Simulation summary

Mo(110): cyclo[CH2CH2CH2CHCH]* → cyclo[CH2CH2CHCHCH]* + H*; harmonic transition-state theory on optB88-vdW//rev-vdW-DF2 (remark: the same calculation in rev-vdW-DF2 missed its lab check on barriers); log₁₀ of the forward rate constant kf (s⁻¹) at 200 °C 9.6; log₁₀ of the forward rate constant kf (s⁻¹) at 300 °C 10.2; log₁₀ of the forward rate constant kf (s⁻¹) at 400 °C 10.6; log10(k_rev/s⁻¹) at 300 °C, per site at unit coverages 6.7; common logarithm of the reaction probability per molecule striking the surface from the gas at 300 °C 0.0
Nb(110) with 3.3 F/nm² on the terrace, etch step *NbOF + *F → NbOF2(g) (the Nb is an adatom, and takes F from the terrace), cell area 1.23 nm²; rev-vdW-DF2//r2SCAN+rVV10 (remark: not checked against measurements; its electronic state is in doubt; the product is barely a minimum); reaction energy with the products still adsorbed 0.52 eV
alpha-Al2O3 [R-3c], C on Al's site, charge -1, C3 symmetry; r²SCAN (remark: further local modes may be missing); interatomic distance d_C–O from the defect C, averaged over 3 adjacent O atoms 1.504 angstrom; net integrated spin magnetization 0 μB
tetragonal Ni4HfP2 [No. 136], at the r2SCAN equilibrium geometry; PBEsol + Boltzmann transport with a constant relaxation time (remark: the same calculation in r2SCAN missed its lab check on Hall coefficients for a constant mean free path); 295 K ordinary Hall coeff. (low field, B along a, − for electrons, + for holes) 1.15 ×10⁻¹⁰ m³/C; ordinary Hall coefficient R0 in the low-field limit (T = 295 K, H ∥ c, negative for electrons) 2.59 ×10⁻¹⁰ m³/C; 295 K ordinary Hall coeff. (low field, avg. over directions, − for electrons, + for holes) 1.63 ×10⁻¹⁰ m³/C
La on Al's site in a stack of amorphous Al2O3 between TiN(001) electrodes, 3.0 Å from the electrode's outer plane at interface 1, at a site bonded to 4 O, 8.6×10¹³ per cm²; GGA-PBEsol (remark: one site in one model); defect-induced gain in Bader electrons of the electrode -0.01; Bader charge on La 2.03 e
amorphous HfO2 with 6.7 OH/nm², Mo(C6H6)2 adsorbed, supercell area of 1.19 nm²; transition-state theory on optB88-vdW//r2SCAN+rVV10 (remark: not checked against measurements; a structure isn't fully relaxed; one patch of a glass that a learned potential made); molecular desorption activation energy from the local Arrhenius slope at 250 °C 1.12 eV; log10 of the rate coefficient for molecular desorption in s⁻¹ at 150 °C 3.1; log10 of the rate coefficient for molecular desorption in s⁻¹ at 250 °C 5.7; log10 of the rate coefficient for molecular desorption in s⁻¹ at 350 °C 7.4; log10 of the rate coefficient for molecular desorption in s⁻¹ at 450 °C 8.6
hexagonal cobalt metal (Co) [No. 194], Mn_Co at the prismatic ⟨a⟩ edge dislocation, b = 1/3⟨11-20⟩, line direction [0001], slip plane (1-100), one defect per 8.2 Å of dislocation line; RPBE (remark: the guest's moment changes sign between sites or methods); m_Hirshfeld(Mn) in the bulk 2.98 μB
4H-carborundum, point defect Hf_Si, polytype 4H, quasicubic silicon lattice site, 1×10^20 charge-neutral defects per cm³; PBEsol (partly with r2SCAN force constants) + T-matrix and Boltzmann transport (remark: the same calculation in r2SCAN missed its lab check; from a small supercell, whose images affect the defect strongly); mean inverse phonon lifetime at 2 THz from defect-induced force-constant changes alone 0.35 ns⁻¹; mean inverse phonon lifetime at 3 THz from defect-induced force-constant changes alone 2.0 ns⁻¹; mean inverse phonon lifetime at 4 THz from defect-induced force-constant changes alone 8.1 ns⁻¹; mean inverse phonon lifetime at 6 THz from defect-induced force-constant changes alone 120 ns⁻¹; mean inverse phonon lifetime at 8 THz from defect-induced force-constant changes alone 100 ns⁻¹; mean inverse phonon lifetime at 12 THz from defect-induced force-constant changes alone 31 ns⁻¹
amorphous indium gallium oxide with an atomic In:Ga ratio of 1:1, hydroxyl's O at interstitial H (charge -1; with two electrons trapped on metals); HSE06 on r2SCAN geometries (remark: such values missed their lab check; a learned potential made the glass; some sites may ionize in a larger cell; some sites aren't minima in HSE06; most sites include a lasting rearrangement of the glass; most sites are probably less stable than at charge +1); mean magnitude of the ¹⁷O quadrupolar coupling constant C_Q over the 3 sites coordinated by 1 In and 1 Ga 6.32 MHz; mean magnitude of the ¹⁷O quadrupolar coupling constant C_Q over the 3 sites coordinated by 1 In and 2 Ga 4.68 MHz
an intermediate of the gas-phase oxygen transfer WO3 + CO → WO2 + CO2, singlet, with both the old and the new bonds; PBE0-D3(BJ)//ωB97X-D3(BJ) (remark: not checked against measurements); enthalpy minus the summed enthalpies of the isolated reactants, all at 298 K -112.7 kJ mol⁻¹
amorphous MoO3 with 4.1 OH/nm² (model of the native oxide on Mo), reaction O-[C3H9Si]* + HfCl4 → O-HfCl3* + [C3H9Si]Cl at a full inhibitor layer of (dimethylamino)trimethylsilane (bound by SiMe3(NMe2) + H* → SiC3H9* + C2H7N; 2.7 per nm²), 1.46 nm² supercell, gas pressure 10 Pa; transition-state theory on optB88-vdW//r2SCAN+rVV10 (remark: not checked against measurements; an unconfirmed saddle; one patch of a glass that a learned potential made; with estimated vibrations); log10 of the site-normalized net reaction rate in s⁻¹ at 150 °C, with competing channels neglected -6.4; log10 of the site-normalized net reaction rate in s⁻¹ at 250 °C, with competing channels neglected -5.3; log10 of the site-normalized net reaction rate in s⁻¹ at 350 °C, with competing channels neglected -4.6
amorphous InGaZnO4 of low density (5.24 g/cm³), H atom (neighbours Zn at 1.55 Å (which has 2 O); nearest O at 2.74 and 2.77 Å) at an O vacancy holding one H (charge 0; as H on metal; the missing O was bonded to 1 In, 1 Ga and 1 Zn; nearest metals Zn at 2.1 Å, Ga at 2.2 Å, In at 2.3 Å, Zn at 2.8 Å and In at 3.0 Å); r²SCAN (remark: a learned potential made the glass; this form is never the stable one in HSE06); Ns↑ − Ns↓ in the atom's PAW sphere 0.016 electrons